hybrid DFT (HSE06) gives Ge on Si's site near the interface of SiO2 on Si0.75Ge0.25(110) strained to Si (interface 1, depth 0.6 Å into a-SiO2, 4 oxygen neighbors) (remark: one site in one model; shallow levels aren't counted) a stable charge across the gap of Si0.75Ge0.25 of 0.00 e.